PbTe2 (space group Pa-3), (001) surface, 7.6 Å film; DFT-LDA (remark: doubtful: it includes the strain energy of another functional's geometry); surface energy: 0.21 J/m2
Pt<sub>9</sub>Pd<sub>2</sub>Sb (space group P4/mmm, No. 123); r2SCAN-L; density of electronic states g(E) within roughly 0.4 eV on either side of the Fermi level: 1.210 states/eV per atom
Sc<sub>4</sub>CuTe (space group P2<sub>1</sub>/m, No. 11), Se on the Te site (Se<sub>Te</sub>), 1 out of 4; DFT-LDA (remark: doubtful: it includes the strain energy of another functional's geometry); substitutional energy: -0.62 eV
SrCoTeO<sub>5</sub> (space group C2/c, No. 15), (110) surface, 10.4 Å thick; HSE06 hybrid DFT; highest spin moment of any atom: 2.592 Bohr magnetons
Sr2AgGeSi2 (space group Fmmm); DFT-LDA; density of electronic states g(E) within roughly 0.4 eV on either side of the Fermi level: 0.255 states/eV per atom
InAl<sub>5</sub>N<sub>5</sub>As (space group P3m1, No. 156), C on the N site (C<sub>N</sub>) (site 1 of 5), 1 out of 15; r2SCAN meta-GGA (remark: doubtful); substitutional energy: 1.96 eV
CrRu<sub>2</sub> (space group C2/m, No. 12); r2SCAN meta-GGA; density of electronic states g(E) within roughly 0.2 eV on either side of the Fermi level: 0.954 states/eV per atom
InBi (space group P4/nmm); DFT (PBEsol); a-axis length: 4.881 Å; lattice parameter c: 4.914 Å; density: 9.187 g/cm³; mean NN distance: 3.116 Å; average bond length from Bi to its 4 closest atoms: 3.116 Å [lab value: a = 5.015, c = 4.771 Å (B10)]
Ta2CN (space group Cmc21), neutral C-on-N antisite, 32-atom cell, from the pure elements; r2SCAN meta-GGA; formation energy: 2.18 eV
Pb<sub>3</sub>Sn<sub>3</sub>SeTe<sub>5</sub> (space group P2/m, No. 10); DFT (PBEsol); atomic volume: 31.4 Å^3/atom
ZrIrGa<sub>2</sub> (space group Cmcm, No. 63), Mo on the Zr site (Mo<sub>Zr</sub>), 1 out of 8; DFT-LDA; density of electronic states g(E) within roughly 0.4 eV on either side of the Fermi level: 0.402 states/eV per atom
Sc<sub>2</sub>NbZn (space group P4/mmm, No. 123), (110) surface, 4.3 Å thick; DFT (PBEsol); surface energy: 1.33 J/m2